With PET-OMAD-S (machine-learned potential), we obtain for SrMg2N2 (P-3m1) a volume per atom of 14.2 Å^3/atom.
With r2SCAN meta-GGA, we obtain for IrCu5 (R32) a volume per atom of 12.1 Å^3/atom.
With SevenNet-l3i5 (machine-learned potential), we obtain for YLuZr (P3m1) a volume per atom of 27.9 Å^3/atom.
With r2SCAN meta-GGA, we obtain for Ca2PdAl3 (R-3m) a volume per atom of 20.1 Å^3/atom.
Calculations on HfVBr6 (P-31m) with r²SCAN+D3(BJ) yield a volume per atom of 30.1 Å^3/atom.
With PET-OMat-S (machine-learned potential), we obtain for BaCaFe (P21/m) a volume per atom of 36.5 Å^3/atom.
With TM, we obtain for Pb2Ga2O5 (Ima2) a volume per atom of 13.7 Å^3/atom.
Calculations on AlB6N4P3 (R3m) (+3% biaxial strain in the (0001) plane) with GFN1-xTB (tight binding) yield a volume per atom of 9.8 Å^3/atom.
With PET-OMAD-S (machine-learned potential), we obtain for Mg2CuInSe4 (I-42m) a volume per atom of 25.1 Å^3/atom.
Calculations on Ba2Pt2SnSbGe4 (Amm2) with DFT (PBEsol) yield a volume per atom of 23.0 Å^3/atom.
With MACE-MPA-0 (machine-learned potential), we obtain for La3RuZn2 (P4/mmm) (-1.6% biaxial strain in the (001) plane) a volume per atom of 24.9 Å^3/atom.
Calculations on TaTe2H (R3m) with MACE-MPA-0+D3(BJ) (machine-learned potential) yield a volume per atom of 19.5 Å^3/atom.